Q: What does PET-OMAD-S (machine-learned potential) give for the orthorhombic nickel monogermanide(001) surface in Pnma (11.5 Å thick film)?
A: The surface energy is 1.48 J m-2.

Q: What does rSCAN give for the BeZnTe<sub>2</sub>(010) surface in Pna2<sub>1</sub> (16.5 Å thick film)?
A: The EA is 3.15 eV.

Q: What does DFT-HSE06 give for the (110) face of MnAl (manganese aluminum) in Pm-3m (18.5 Å thick film)?
A: The magnetization M is 1.85 Bohr magnetons per atom.

Task: estimate the HSEsol result for the Mg<sub>2</sub>Rh<sub>3</sub>In(010) surface in Cmmm (13.2 Å thick film) (remark: doubtful: it includes the strain energy of another functional's geometry).
Answer: surface energy 1.92 J m-2

Task: estimate the r2SCAN+D4 result for the Au<sub>4</sub>Zn(10-11) surface in R-3m (10.0 Å thick film).
Answer: surface energy 1.13 J m-2

Task: estimate the DFT-r2SCAN result for a neutral Cl vacancy (site 1 of 2) in Cs2NiCl5 in I4mm (32-atom cell) (remark: doubtful).
Answer: total spin magnetic moment of the cell 3 Bohr magnetons

Q: What does EAM (force field) give for the Au<sub>5</sub>Cu<sub>4</sub>(001) surface in I4/mmm (3.6 Å thick film)?
A: The surface energy is 1.33 J m-2.

Task: estimate the rev-vdW-DF2 result for the CdSbO<sub>2</sub>Cl(010) surface in P2<sub>1</sub>/m (12.0 Å thick film).
Answer: ionization potential (IP) 6.12 eV